Computed values

With LC-ωPBE-D3(BJ)/SMD//B3LYP-D4 with no outer waters, we obtain for the aqueous equilibrium [Ru(OH)4(H2O)2] + NH3 ⇌ [Ru(NH3)(OH)4(H2O)] + H2O (remark: not checked against measurements, and ωB97M-V/SMD's mean absolute error on binding constants is 8.1 log units) a decadic logarithm of Keq at 25 °C of 9.1.
Calculations on the breaking of the Si-O bond in a cluster model of SiO2, Si(OH)3-OSiH3, on reaction with F⁻ in the aqueous phase (with 4 extra explicit water molecules and 1 M etchant, via an associative route) with DLPNO-CCSD(T)/CBS//B3LYP-D4 plus ωB97M-V/SMD solvation (remark: this method missed its lab check) yield a ΔG of the reactant complex vs. separated reactants (25 °C) of 13.1 kJ mol⁻¹, a G(TS1) − G(separated reactants) for Si–F formation at 25 °C of 41.6 kJ mol⁻¹, a relative Gibbs energy of the intermediate adduct (25 °C, separated reactants taken as zero) of 22.4 kJ mol⁻¹, a ΔG(isolated reactants → transition state 2) for cleavage of the Si–O bond at 25 °C of 59.7 kJ mol⁻¹ and a Gibbs free energy of the product complex relative to the separated reactants at 25 °C of 25.3 kJ mol⁻¹.
Calculations on the reaction O-H* + MoO2Cl2 → O-MoO2Cl* + HCl at a full inhibitor layer of acetic acid (bound by AcOH + OH* → C2H3O2* + H2O; 4.5 per nm²), less one molecule per cell, on hydroxylated m-ZrO2(-111), bridging OH coverage 4.5 nm⁻² (1.33 nm² surface unit cell, gas-phase pressure of 10 Pa) with transition-state theory on rev-vdW-DF2//r2SCAN+rVV10 (remark: not checked against measurements; with estimated vibrations) yield a log10 of the net turnover frequency in s⁻¹ at 250 °C, neglecting competing reactions of 1.1, a log10 of the net turnover frequency in s⁻¹ at 400 °C, neglecting competing reactions of 1.6 and a log10 of the net turnover frequency in s⁻¹ at 550 °C, neglecting competing reactions of 1.0.
Calculations on B replacing Si at the coincidence-lattice interface between Si-terminated CoSi2(111) and β-Si3N4(0001) (solute on an Si site 2.3 Å from the interface, one per 0.49 nm², 4:1 cell match, 0° rotation, Si3N4 strain -1.2% and -1.2%) with r²SCAN (remark: not checked against measurements; an idealized interface, with no sites tried inside the Si3N4) yield a segregation energy from substitutional solution in the CoSi2 bulk (negative when the solute is bound) of -1.03 eV.
With r2SCAN+rVV10//rev-vdW-DF2, we obtain for CH3NCNCH3* → CH3NCNCH2* + H* on the Si-terminated CoSi2(111) surface (remark: the same calculation in rev-vdW-DF2 missed its lab check) an Ea from the adsorbed reactant of 1.66 eV and a TS energy vs. gas-phase reactant of -1.16 eV.
With ωB97M-V//ωB97X-D3(BJ), we obtain for the gas-phase dissociative ionization e⁻ + Zr(CH2Ph)Cl3 → Zr(CH2Ph)Cl2 + Cl⁺ + 2 e⁻ (remark: not checked against measurements) a minimum energy thermochemically required for the reaction at 0 K of 17.75 eV.
With HSE06 + Boltzmann transport with a constant mean free path, we obtain for IrZrSi in #62 (r2SCAN cell and atomic positions, with c > a > b) (remark: not checked against measurements) a transverse Lorentz-force magnetoresistance Δρ/ρ (mean over three axes, B × MFP = 100 T nm) of 1.1 %, a transverse Lorentz-force magnetoresistance Δρ/ρ (mean over three axes, B × MFP = 1000 T nm) of 32 %, a relative resistivity change from orbital motion in a longitudinal magnetic field, averaged over three axes at Bℓ = 100 T nm of 0.75 % and a relative resistivity change from orbital motion in a longitudinal magnetic field, averaged over three axes at Bℓ = 1000 T nm of 18 %.
Calculations on a selenium-vacancy complex (V(Si)–Se(Si)) in silicon (net magnetization 1 μB (q = +1), 2 μB (q = 0)) with DD-r2SCAN (remark: the spin is unsure; such values missed their lab check) yield a relaxation energy in charge state +1, from the equilibrium geometry of charge state 0 of 0.19 eV, a dimensionless Huang–Rhys coupling constant S for the defect relaxing in charge state +1 from its charge 0 geometry of 14, an effective phonon frequency ħΩ for charge state +1 in the +1/0 configuration coordinate diagram of 14 meV, a relaxation energy in charge state 0, from the equilibrium geometry of charge state +1 of 0.23 eV, a dimensionless Huang–Rhys coupling constant S for the defect relaxing in charge state 0 from its charge +1 geometry of 16 and an effective phonon frequency ħΩ for charge state 0 in the +1/0 configuration coordinate diagram of 14 meV.
Calculations on an O atom (bonded to 1 In and 2 Ga; 3.48 Å from the defect) at interstitial H (charge -1; as a hydroxyl; nearest metals Ga at 2.4 Å, In at 2.5 Å, In at 2.6 Å, In at 2.8 Å and Ga at 3.0 Å) in low-density a-InGaZnO4 (ρ = 4.75 g/cm³) with LAK on r2SCAN geometries (remark: such values missed their lab check; a learned potential made the glass; it may ionize in a larger cell; metals trap two of the electrons, and in HSE06 such forms are almost never as stable as charge +1) yield a nuclear quadrupole coupling constant C_Q of ¹⁷O of 3.97 MHz.
Calculations on the reaction Ti(N(CH3)2)3(Cp)* → Ti(N(CH3)2)3* + (Cp)* on Al-terminated Al3Ti(110) with r2SCAN+rVV10//rev-vdW-DF2 (remark: the same calculation in rev-vdW-DF2 missed its lab check; the barrier may be too low, as DFT didn't follow the whole path; DFT didn't follow the whole path) yield an Ea from the adsorbed reactant of 1.23 eV and a TS energy vs. gas-phase reactant of 0.03 eV.
With scalar-relativistic PBE0, we obtain for an isolated Cu⁰–Pb⁰ atom pair (lowest-energy state found, with respect to the isolated atoms) (remark: not checked against measurements) a pair potential V(r) at r = 0.35 Å of 8320.3 eV, a pair potential V(r) at r = 0.4 Å of 5707.7 eV, a pair potential V(r) at r = 0.45 Å of 4040.4 eV, a pair potential V(r) at r = 0.5 Å of 2904.5 eV, a pair potential V(r) at r = 0.6 Å of 1532.0 eV and a pair potential V(r) at r = 0.7 Å of 856.1 eV.
Calculations on the reaction O-H* + Ru(tmm)(CO)3 → O-Ru(CO)3(tmm·H)* (Ru(tmm)(CO)3 = tricarbonyl(trimethylenemethane)ruthenium) at a full inhibitor layer of acetic acid (bound by AcOH + OH* → C2H3O2* + H2O; 5.4 per nm²) on OH-terminated amorphous Al2O3 (7.2 OH nm⁻²) (1.11 nm² surface unit cell, gas-phase pressure of 10 Pa) with transition-state theory on HSE06-D3(BJ)//r2SCAN+rVV10 (remark: not checked against measurements; a surface atom is drawn up, over an unknown barrier; from a constrained structure, not a true saddle; one patch of a glass that a learned potential made; the final products' energy is unknown; the reference layer relaxed to a lower form; the slab has a lower form; with estimated vibrations) yield a log10 of the net turnover frequency in s⁻¹ at 150 °C, neglecting competing reactions of -45.8, a log10 of the net turnover frequency in s⁻¹ at 250 °C, neglecting competing reactions of -37.4 and a log10 of the net turnover frequency in s⁻¹ at 350 °C, neglecting competing reactions of -31.6.